First-principles data

r2SCAN+rVV10 gives SrLaInS₄ (No. 62) a calculated band gap of 2.04 eV.
r²SCAN gives Nd₂Si₃O₉ (No. 193) a density of 4.27 g/cm³ and an energy above competing phases of 47 meV/atom.
G0W0@r2SCAN predicts that A-type Nd₂O₃ (remark: 4f levels left out) has a calculated band gap by G0W0 of 5.79 eV. As measured, it has a band gap of 4.8 eV.
r²SCAN predicts that Ti₅B₂C₃ (No. 65) has a net magnetic moment of 0.00 μB per atom.
r2SCAN+rVV10 gives GeSi₅C₆ (No. 157) a net magnetic moment of 0.00 μB per atom.
r2SCAN+rVV10 predicts that NbMoTe₃I (No. 59) has an exfoliation energy of 22.8 meV/Å², a depth of a free layer's highest filled level below the vacuum's of 4.76 eV, a net moment of a free layer of 0 μB per nm², a calculated excess of a free layer's least direct gap over its band gap of 0.00 eV and a calculated excess of a free layer's band gap over the crystal's of 0.36 eV.
r2SCAN+rVV10 gives InGa₃S₅ (No. 4) a density of 3.89 g/cm³ and a cohesive energy of 3.75 eV/atom.
r²SCAN predicts that Ta₃Sb (No. 129) has a net magnetic moment of 0.00 μB per atom.
r²SCAN gives the (210) face of Mg₄In₃₄CrSnN₄₀ (No. 6) (NM calculation) a surface energy of 1.46 J/m².
SCAN predicts that Cr₃SnC₆SbTe₂ (No. 156) has a density of 5.04 g/cm³ and a states at Fermi level of 0.21 per eV per atom.
r²SCAN gives Li3In17N18 (Cm) a volume of 14.8 Å³ per atom.
r²SCAN predicts that the (10-12) face of Mn5Si3-type Zr₅Si₃ has a surface energy of 1.88 J/m².
r2SCAN+U gives CuMg₄O₅ (No. 1) a density of 4.28 g/cm³ and an energy above competing phases of 36 meV/atom.
r²SCAN gives the (010) surface of CaBiO(PO4) (P21/c) a surface energy of 0.64 J/m².
r²SCAN gives 4H-GaAs a density of 5.28 g/cm³, an energy above competing phases of 5 meV/atom and a cohesive energy of 3.29 eV/atom. In the lab, GaAs (F-43m) shows a density of 5.3 g/cm³ (298 K). In the lab, GaAs (ZnS type, F-43m) shows a cohesive energy of 146 kcal/mol (atomization enthalpy at 298 K, thermochemical cycle).
r²SCAN gives TiNb₃In₁₀ (No. 38) a bulk modulus of 93 GPa.
r²SCAN predicts that the (112) face of Cu₂NiSi (No. 129) (NM calculation) has a surface energy of 1.32 J/m².
r2SCAN+U gives Na₂Ni₂Mo₃O₁₂ (No. 2) a formation energy of -1.88 eV per atom.
r²SCAN gives Li₃Hf₉N₁₁ (No. 10) a net magnetic moment of 0.00 μB per atom.
HSEsol gives SnMoO₄F₂ (No. 2) a calculated least direct gap of 4.60 eV, a calculated band gap with spin-orbit coupling of 4.51 eV, a density of 4.66 g/cm³ and an energy above competing phases of 16 meV/atom.
r²SCAN gives Al₂TiO₅ (No. 2) a density of 4.05 g/cm³, an energy above competing phases of 16 meV/atom and a cohesive energy of 6.56 eV/atom. In experiments on Al2TiO5 (Cmcm), the density is 3.702 g/cm³.
r²SCAN predicts that the (010) surface of Sn7Nb12O44 (P-1) has a surface energy of 0.99 J/m².
r²SCAN predicts that Hf₂TiCo₂Hg₂ (No. 139) has a formation energy of -0.22 eV per atom.
r²SCAN gives the (110) surface of Cu7Ta2Nb3VO18 (C2/m) a surface energy of 0.60 J/m².
r2SCAN+U+rVV10 gives Lu2Cu2O5 (Pna21) a formation energy of -2.54 eV per atom.
r²SCAN predicts that Cd2InGaGe2N6 (P21) has an electronic permittivity by r2SCAN of 6.43.
r²SCAN gives Ta₂NbC₃ (No. 71) a formation energy of -0.67 eV per atom.
r2SCAN+rVV10 predicts that SrCa3Se2S2 (I4/mmm) has a volume of 25.5 Å³ per atom.
an optimally tuned hybrid with spin-orbit coupling predicts that Cd₂Sb₃I (No. 15) has a calculated band gap of 1.45 eV.
r²SCAN predicts that Th3Os4Si4 (Immm) has a density of 12.35 g/cm³, an energy above competing phases of 45 meV/atom, a cohesive energy of 7.00 eV/atom and a states at Fermi level of 0.58 per eV per atom.
r²SCAN gives a neutral missing Nd atom in Nd₂Os₃B₅ (No. 5) (remark: 4f moments left out) a change of the net moment by a vacancy of 0.00 μB.
r²SCAN predicts that the (001) face of BaIrAs₂ (No. 63) has a surface energy of 0.68 J/m².